Calculations on the reaction O-H* + InMe2(dmp) → O-InMe(dmp)* + CH4 (first ligand exchange; dmp = 3-dimethylaminopropyl) on (101) face of α-cristobalite (SiO2) bearing 4.9 single silanols (≡Si–OH) per square nanometre (periodic cell with a 1.63 nm² cross section) with HSE06-D3(BJ)//r2SCAN+rVV10 (remark: not checked against measurements) yield a reactant adsorption energy (negative if bound) of -0.90 eV, an energy of the separated products relative to the separated reactants of -1.73 eV, a ΔE from infinitely separated reactants to infinitely separated products for the best of the sites tested of -1.99 eV and an energy of the adsorbed products relative to the separated reactants, prior to desorption of -1.46 eV. Calculations on the reaction O-H* + Ti(NMe2)4 → O-Ti(NMe2)3* + HNMe2 (first ligand exchange) on fully Si–OH terminated 4H-SiC(0001) surface (0.98 nm² slab cell) with rev-vdW-DF2//r2SCAN+rVV10 (remark: not checked against measurements; on the hexagonally stacked one of this polytype's two terraces) yield an adsorption energy before reaction (negative if bound) of -0.60 eV, an overall reaction energy, from separated reactants to separated products of -0.83 eV and a ΔE_rxn from the separated reactants to the adsorbed products, prior to desorption of -0.57 eV. Calculations on the etch step (*Ge)3GeF + NH3(g) → (*Ge)3Ge(NH2) + HF(g) (NH3 replacing F) on Ge(111), with one F on each top Ge atom (1.25 nm² cell) with RPBE//r2SCAN+rVV10 (remark: not checked against measurements) yield an adsorption energy before reaction (negative if bound) of -0.22 eV, a net reaction energy including product desorption, relative to the separated reactants of 0.31 eV, a ΔE_rxn (separated reactants → adsorbed products, before desorption) of 0.20 eV and a ΔE_des of the gaseous product of 0.11 eV. With r2SCAN+rVV10, we obtain for the ligand transfer F* + AlCl(CH3)2 → Cl* + AlF(CH3)2, which hands Cl to a top Sn atom (originally bonded to 5 O and 1 F) on fluorinated rutile SnO2(110) (9.3 F/nm²) (lateral cell area of 1.29 nm²) (remark: not checked against measurements; its electronic state is in doubt; sensitive to the slab's thickness) an adsorption energy before reaction (negative if bound) of -1.46 eV. Calculations on the reaction MoOCl4 → MoOCl3* + Cl* (dissociative adsorption) on bare Pt(111) surface (1.07 nm² slab cell) with rev-vdW-DF2//r2SCAN+rVV10 (remark: not checked against measurements; its electronic state is in doubt) yield an adsorption energy before reaction (negative if bound) of -1.79 eV. With r2SCAN+rVV10, we obtain for the reaction Si-H* + SiCl4 → Si-SiCl3* + HCl (ligand exchange on a hydrogen-ended surface) on H/Si0.5Ge0.5(100)-(2×1) with 1 H on every dimer atom (1.22 nm² slab cell) (remark: not checked against measurements; one random arrangement of the alloy) an adsorption energy before reaction (negative if bound) of -0.30 eV, an overall reaction energy, from separated reactants to separated products of 0.45 eV, a ΔE_rxn from the separated reactants to the adsorbed products, prior to desorption of 0.28 eV and an energy of desorption of the gaseous product of 0.18 eV. With RPBE//r2SCAN+rVV10, we obtain for the reaction NH2* + H2O2 → OOH* + NH3 (surface group's replacement) on AlN(10-10) with every surface Al capped by one NH2 and every surface N by one H (periodic cell with a 0.93 nm² cross section) (remark: not checked against measurements) a reactant adsorption energy (negative if bound) of -0.18 eV and a ΔE from infinitely separated reactants to infinitely separated products for the best of the sites tested of -0.82 eV. Calculations on the reaction CoCp(CO)2 → Co(C5H5)(CO)* + CO (neutral ligand's displacement) on β-Si3N4(0001) surface with 6.0 NH2/nm² and 6.0 NH/nm² (1.50 nm² slab cell) with rev-vdW-DF2//r2SCAN+rVV10 (remark: not checked against measurements) yield an adsorption energy before reaction (negative if bound) of -0.47 eV, an overall reaction energy, from separated reactants to separated products of 0.98 eV, a ΔE_rxn from the separated reactants to the adsorbed products, prior to desorption of 0.73 eV and an energy of desorption of the gaseous product of 0.25 eV. Calculations on the reaction N-H* + WF6 → N-WF5* + HF (first ligand exchange) on GaN(10-10), with one NH2 on each top Ga and one H on each top N (0.99 nm² cell) with RPBE//r2SCAN+rVV10 (remark: not checked against measurements; includes a rearrangement of the surface; other bonds change too) yield a reactant adsorption energy (negative if bound) of -0.06 eV. With RPBE//r2SCAN+rVV10, we obtain for the reaction Si-H* + InMe3 → Si-InMe2* + CH4 (ligand exchange on a hydrogen-ended surface) on Si(110), with one H on each top Si atom (1.25 nm² cell) (remark: not checked against measurements) a reactant adsorption energy (negative if bound) of 0.22 eV, an energy of the separated products relative to the separated reactants of -0.71 eV, an energy of the adsorbed products relative to the separated reactants, prior to desorption of -0.63 eV and a volatile by-product desorption energy of -0.08 eV. With r2SCAN+rVV10, we obtain for the reaction Sn(NMe2)4 → Sn(NMe2)3* + NMe2* (dissociative adsorption) on clean wurtzite ZnO(10-10) surface (1.34 nm² slab cell) (remark: not checked against measurements) an adsorption energy before reaction (negative if bound) of -3.60 eV and a reaction energy relative to the separated reactants, product at the best site found of -3.93 eV. Calculations on the reaction O-ZrCl3* + H2O → O-ZrCl2(OH)* + HCl (co-reactant's ligand exchange; following O-H* + ZrCl4 → O-ZrCl3* + HCl; the grafted Zr is bonded to one O and two OH of the surface) on hydroxylated α-Al2O3(0001), with 15.3 bridging OH per nm² (periodic cell with a 1.37 nm² cross section) with r2SCAN+rVV10 (remark: not checked against measurements) yield a reactant adsorption energy (negative if bound) of -0.79 eV, an energy of the separated products relative to the separated reactants of 0.40 eV, an energy of the adsorbed products relative to the separated reactants, prior to desorption of -0.17 eV and a volatile by-product desorption energy of 0.57 eV. With HSE06-D3(BJ)//r2SCAN+rVV10, we obtain for the reaction AsH2C(CH3)3(g) + CH3* → AsHC(CH3)3* + CH4(g) (exchange with a surface group; the molecule's H atom bonds to the surface group's C atom, and the rest of the molecule stays on the surface) at a surface In atom on InSb (110) surface, otherwise clean (neighbouring Sb site occupied by H, cell area 1.80 nm²) (remark: not checked against measurements) an adsorption energy before reaction (negative if bound) of -1.18 eV, an overall reaction energy, from separated reactants to separated products of -1.17 eV, a ΔE_rxn from the separated reactants to the adsorbed products, prior to desorption of -1.45 eV and an energy of desorption of the gaseous product of 0.28 eV. Calculations on the reaction OH* + N2H4 → NHNH2* + H2O (surface group's replacement) on hydroxylated anatase TiO2(001) with 4.7 terminal OH/nm² (1.28 nm² slab cell) with ωB97M-V//r2SCAN+rVV10 (remark: not checked against measurements) yield an adsorption energy before reaction (negative if bound) of -1.02 eV, an overall reaction energy, from separated reactants to separated products of 0.33 eV, an E_rxn at the most stable site found (separated products vs. separated reactants) of 0.04 eV, a ΔE_rxn from the separated reactants to the adsorbed products, prior to desorption of -0.33 eV and an energy of desorption of the gaseous product of 0.66 eV. Calculations on the etch step CH3Cl(g) → CH3 (near the surface, with no covalent bond to it) + Cl (on 3 Mo) (CH3Cl breaking its C-Cl bond) on monolayer MoS2 with one in 16 top-layer S atoms missing (periodic slab with a lateral area of 1.40 nm²) with r2SCAN+rVV10 (remark: not checked against measurements) yield a reactant adsorption energy (negative if bound) of -0.29 eV, a product energy minus the sum of the isolated reactant energies of 0.23 eV and a reaction energy of the same dissociation, from separated reactants to the lowest product found (bonding may differ from the equation) of -0.16 eV. Calculations on the ligand transfer F* + HI → I* + HF, which hands I to a top In atom (originally bonded to 6 F) on InF3(01-12) (1.17 nm² cell) with RPBE//r2SCAN+rVV10 (remark: not checked against measurements) yield an adsorption energy before reaction (negative if bound) of 0.13 eV, a net reaction energy including product desorption, relative to the separated reactants of -0.44 eV, a ΔE_rxn (separated reactants → adsorbed products, before desorption) of -0.65 eV and a ΔE_des of the gaseous product of 0.20 eV. Calculations on the reaction O-SiH3* + H2O → O-SiH2(OH)* + H2 (co-reactant's ligand exchange; following O-H* + SiH3(NiPr2) → O-SiH3* + HNiPr2; the grafted Si is bonded to two O of the surface) on monoclinic HfO2(-111) bearing 2.3 terminal OH and 2.3 bridging OH per nm² (hydroxylated) (periodic cell with a 1.31 nm² cross section) with HSE06-D3(BJ)//r2SCAN+rVV10 (remark: not checked against measurements) yield a reactant adsorption energy (negative if bound) of -1.32 eV and an energy of the separated products relative to the separated reactants of -1.52 eV. With HSE06-D3(BJ)//r2SCAN+rVV10, we obtain for the reaction O-H* + AlEt3 → O-AlEt2* + C2H6 (first ligand exchange) on hydroxylated hexagonal La2O3(0001) surface with 10.0 OH/nm² (1.20 nm² slab cell) (remark: not checked against measurements) an adsorption energy before reaction (negative if bound) of -2.65 eV, an overall reaction energy, from separated reactants to separated products of -3.56 eV, an E_rxn at the most stable site found (separated products vs. separated reactants) of -3.66 eV, a ΔE_rxn from the separated reactants to the adsorbed products, prior to desorption of -3.93 eV and an energy of desorption of the gaseous product of 0.38 eV.